| compound | symmetry | system | theory | remark | substitutional energy [eV] |
|---|---|---|---|---|---|
| Nb4Ti2CN5 | P1 | B atom occupying a N lattice site (B_N) (site 1 of 5), 1 in 15 | SevenNet-l3i5 (machine-learned potential) | - | 1.4 |
| AlCu3Ti4 | P4mm | Hf atom occupying a Ti lattice site (Hf_Ti) (site 2 of 4), 1 in 16 | PBEsol | - | 0.1 |
| delafossite InAgO2 | - | Te atom occupying an In lattice site (Te_In), 1 in 7 | HSE06 | - | 4.0 |
| WLuO4Cl | P-1 | I atom occupying a Cl lattice site (I_Cl), 1 in 4 | LDA | doubtful: it includes the strain energy of another functional's geometry | 1.0 |
| PdMnNb2 | P4/mmm | Co atom occupying a Pd lattice site (Co_Pd), 1 in 8 | BEEF-vdW | - | 0.9 |
| Pt3RhZr2Si4 | P-4m2 | Sc atom occupying a Zr lattice site (Sc_Zr), 1 in 8 | HSE06 | doubtful: it includes the strain energy of another functional's geometry | -0.2 |
| TaOCl2Br | C2/m | Te atom occupying a Cl lattice site (Te_Cl) (2-fold site), 1 in 12 | optB88-vdW | doubtful: it includes the strain energy of another functional's geometry | 2.9 |
| Ga6Y2La | P-31m | Ge atom occupying a Ga lattice site (Ge_Ga), 1 in 18 | r2SCAN | - | -0.1 |